Simulation summary

In0.625Ga0.375As0.6875Sb0.3125/AlSb on InAs(001) was studied in HSE06 with spin–orbit coupling, where its barrier height for holes going from In0.625Ga0.375As0.6875Sb0.3125 to AlSb equals 0.087 eV and its calculated band gap Eg of AlSb equals 1.419 eV.
the tetragonal ZnSnSb2(101)/TiO2(110) (P42/mnm) interface was studied in r²SCAN+rVV10, where its work per unit area to separate the interface into two free surfaces equals 0.43 J/m2, its shortest interfacial contact distance equals 2.00 Å and its interfacial dipole shift equals -0.47 eV.
Al0.5625Ga0.4375As0.875P0.125/InxGa1−xP (x = 0.625), pseudomorphic on GaAs(001) was studied in HSE06 with spin–orbit coupling, where its barrier height for electrons going from Al0.5625Ga0.4375As0.875P0.125 to In0.625Ga0.375P equals -0.283 eV, its barrier height for holes going from Al0.5625Ga0.4375As0.875P0.125 to In0.625Ga0.375P equals 0.091 eV, its calculated band gap Eg of Al0.5625Ga0.4375As0.875P0.125 equals 1.937 eV and its calculated band gap Eg of In0.625Ga0.375P equals 1.745 eV.
the Ge(111)–Ru2Si interface was studied in r²SCAN with HSE06 band edges, where its Schottky barrier to the conduction band equals 0.78 eV and its Schottky barrier to the valence band equals -0.12 eV.
Within r²SCAN+rVV10, Mo(110) on ZnAl2O4(001) (remark: this method failed a lab check: a work of adhesion's change between two substrates) is found to have a reversible work per unit area to separate the interface into two free surfaces of 1.24 J/m2, an interfacial work of adhesion (bounded above by 2γ of the metal) of 1.24 J/m2 and a contact angle (CA) of 129 °.
Within r2SCAN, a film of Rh3Hf on a-ZrO2 (remark: a learned potential made the glass) is found to have a separated-electrode WF of 4.196 eV and a work of separation W_sep without relaxation of 2.839 J/m2.
Within r²SCAN+rVV10, the hexagonal Ba4Ta2O9(0001)/orthorhombic CsO(011) interface is found to have a work per unit area to separate the interface into two free surfaces of 0.66 J/m2, a shortest interfacial contact distance of 2.65 Å and an interfacial dipole shift of 0.65 eV.
cubic Li(110) deposited on rhombohedral B6P(10-11) was studied in r²SCAN+rVV10 with HSE06 band edges (remark: this method failed a lab check: a barrier's change between two metals on one substrate), where its Schottky barrier to the conduction band equals 0.72 eV and its Schottky barrier to the valence band equals 2.48 eV.